Computed values

According to DFT-PBE, monoclinic SnHfSe$_{4}$ (Pc) has a mean Sn–neighbor distance (7 nearest neighbors) of 2.996 Å.